Calculated properties

Cl at a symmetric tilt GB (Σ11, GB plane (113), rotation axis [1-10]) in Mo (bcc), 1.01 solute atoms/nm² / DFT-PBEsol (remark: the same calculation in r2SCAN missed its lab check) / most negative segregation energy among the sites, from the most stable site in bulk Mo (negative = attractive): -2.28 eV